Compound; Space group; System; Theory; Remark; Result; measured
Ag5Cu3; P4/mmm, No. 123; -; PET-OMAD-S (machine-learned potential); -; lowest optical phonon at the zone centre (negative if imaginary) 51.45 cm⁻¹; -
SrCaMo2O8; I-4; -; PET-OMAD-S (machine-learned potential); -; "shear modulus (Hill average) 33.64 GPa; Young's modulus (Hill average) 87.73 GPa; highest zone-centre vibration of the computed cell 871.0 cm⁻¹; energy of mixing from CaMoO4 and SrMoO4 in the I41/a structure 6.863 meV/atom; Poisson's ratio (Hill average) 0.304; longitudinal speed of sound in a polycrystal 5.112 km/s"; -
PbO; P63/mmc, No. 194; -; optB88-vdW; doubtful: the result may have an error that comes from the set-up or the analysis; lowest optical phonon at the zone centre (negative if imaginary) -235.1 cm⁻¹; -
Pb2H2O2ClBr; P3m1, No. 156; -; DFT (PBEsol); -; bulk modulus 42 GPa; -
TaPd; P4/nmm, No. 129; -1.6% uniaxial strain along [100]; HSE06 hybrid DFT; without LO-TO splitting; top optical phonon 206 cm⁻¹; -
KCoSe2; R3m, No. 160; -; r2SCAN meta-GGA; without LO-TO splitting; top optical phonon 272 cm⁻¹; -
CaCrF6; R-3, No. 148; -; r2SCAN meta-GGA; -; lowest optical phonon at the zone centre (negative if imaginary) 99.19 cm⁻¹; -
NaN3; I4/mcm, No. 140; -; DFT (PBEsol); -; static permittivity 8; NaN3 (R-3m): static permittivity = 6.4
Rh4As4SeS3; R3; -; r2SCAN+rVV10; -; computed band gap 1.3 eV; -
AgSn2Sb; R-3m, No. 166; -; DFT (PBEsol); -; "density of states within about 0.2 eV of the Fermi level 0.430 states/eV per atom; mean Fermi velocity 9.495 10⁵ m/s; shear modulus (Hill average) 17.56 GPa; Young's modulus (Hill average) 48.15 GPa; elastic constant C11 87.03 GPa; elastic constant C12 43.28 GPa"; -
Cr3N2; R-3m, No. 166; -; PET-OMat-S (machine-learned potential); -; volume 9 Å³ per atom; -
La2Zn3Ge; Pmm2; -; PET-MAD-S 1.6 (machine-learned potential); -; "shear modulus (Hill average) 27.96 GPa; Young's modulus (Hill average) 72.93 GPa; Poisson's ratio (Hill average) 0.304; longitudinal speed of sound in a polycrystal 3.906 km/s; transverse speed of sound in a polycrystal 2.073 km/s; elastic Debye temperature 241.7 K"; -